Calculated properties

Calculations on ZrSi (zirconium monosilicide) (space group F$\bar{4}$3m) (at 12 GPa) with MS2 (remark: doubtful: the average over energy may be far from the value at the Fermi level itself, and can even change the other way) yield an average DOS within approximately ±0.2 eV of the Fermi level of 0.513 states/eV per atom.

Measurements on WS2 (hexagonal, P63/mmc) find a formation enthalpy of -259.4 kJ/mol (298 K). With MACE-MPA-0 (machine-learned potential), we obtain for WS$_{2}$ (tungsten(IV) sulfide) (space group Pmn2$_{1}$) (remark: doubtful: it includes the strain energy of another functional's geometry) a formation energy per atom of -0.65 eV atom⁻¹.